formula & space group & system & functional & remark & result \\
\hline
Cs2MgCrH6 & P-3m1 & - & SevenNet-l3i5 (machine-learned potential) & - & Hill shear modulus 8.98 GPa; VRH Young's modulus 22.05 GPa; elastic tensor component C$_{11}$ 22.86 GPa; elastic tensor component C$_{12}$ 7.92 GPa; elastic tensor component C$_{13}$ 2.66 GPa; elastic tensor component C$_{33}$ 54.70 GPa \\
Sr3Ga4 & Immm & (100) surface, 10.7 Å film & GGA-PBEsol & - & electron work function 3.07 eV \\
Pd$_6$Cu$_2$Ge(001) surface & No. 12 & film thickness 15.4 Å & v2-sregTM & - & N(E) within ~0.2 eV of E$_F$ 0.522 states/eV per atom \\
Mg$_3$Ag$_{12}$Al & No. 123 & neutral Ag vacancy (VAg) (site 4 of 5), pure-element reservoirs, 32-atom supercell & optB88-vdW & doubtful: it includes the strain energy of another functional's geometry & defect formation enthalpy ΔH$_f$ 0.86 eV \\